[HSE] C10H14CdN8O2 (P-1, triclinic): calculated minimum vertical gap between the valence and conduction bands = 6.12 eV, calculated band gap with SOC = 6.03 eV
[r²SCAN+U+rVV10] TlNiCoCl6 (P312): magnetic moment per atom = 0.22 μB/atom
[r²SCAN] LaCu6Ge2 (P4/mmm, tetragonal): average Bader volume of La = 21.5 Å^3, average Bader volume of Cu = 12.9 Å^3, average Bader volume of Ge = 19.1 Å^3
[r²SCAN] SrAu5 (R32, rhombohedral): R at λ = 450 nm = 45 %, R at λ = 550 nm = 62 %, R at λ = 633 nm = 67 %, R at λ = 650 nm = 68 %
[r²SCAN+rVV10] Fr2NaBiI6 (Fm-3m, cubic): electron effective mass for density of states calculations = 0.89 mₑ, conduction band effective density of states N_c at 300 K = 2.1e+19 cm⁻³, energy distance from the lowest conduction band to the next = 1.10 eV, hole effective mass m_h* = 1.4 mₑ, m_h* (DOS) = 5.4 mₑ, effective density of states in the valence band at 300 K = 3.2e+20 cm⁻³
[r²SCAN+rVV10] La3C2Br3 (C2221, orthorhombic): product of resistivity and electron mean free path along the least favourable axis = 683 ×10⁻¹⁶ Ω m²
[r²SCAN+U] RbBaPuO4 (I4mm, tetragonal): energy above the convex hull = 0.0 meV/atom, mass per unit volume = 6.83 g/cm^3
[r²SCAN+rVV10] Li3Y3NpTe8 (R-3m): volume = 30.3 Å³/atom
[r²SCAN] La2Pd3Zn4Ga (P-4m2): nearest-neighbour Pd–Zn distance = 2.54 Å, nearest-neighbour Zn–Ga distance = 2.55 Å, nearest-neighbour La–Zn distance = 3.25 Å
[r²SCAN] Nb6InBi (Pm-3): average Bader volume of Nb = 17.8 Å^3, average Bader volume of In = 20.7 Å^3, average Bader volume of Bi = 24.1 Å^3
[r²SCAN] Co2Ir (C2/m, monoclinic): spontaneous magnetization = 1.42 T, spin polarization P at the Fermi energy = -52 %
[r²SCAN] TaV2C2 (R-3m, rhombohedral): ω_p = 4.76 eV, RMS Fermi velocity = 4.42 ×10⁵ m/s, resistivity–mean free path product (ρλ) = 10.4 ×10⁻¹⁶ Ω m², lowest Drude plasma frequency = 4.69 eV, maximum plasma frequency = 4.89 eV, electrical resistivity times electron mean free path (ρ·λ) for transport along the best axis = 9.97 ×10⁻¹⁶ Ω m²
[r²SCAN] PdRh2Se4 (C2/m, monoclinic): average Bader volume of Pd = 16.4 Å^3, average Bader volume of Rh = 15.4 Å^3, average Bader volume of Se = 21.9 Å^3
[r²SCAN] SrMg2AuGa (I4mm, tetragonal): R at λ = 450 nm = 63 %, R at λ = 550 nm = 68 %, R at λ = 633 nm = 70 %, R at λ = 650 nm = 68 %
[r²SCAN] V4P3 (Cmcm, orthorhombic): magnetic moment per atom = 0.00 μB/atom
[r²SCAN] CaZr2S4 (Cmcm, orthorhombic): mean Bader effective charge Q_B of Ca = 1.54 e, mean Bader effective charge Q_B of Zr = 1.96 e, mean Bader effective charge Q_B of S = -1.36 e